DFT results

r²SCAN gives Cd<sub>2</sub>AlBiO<sub>6</sub> [No. 146] a hole conductivity effective mass (directional harmonic mean) of 2.053 m_e.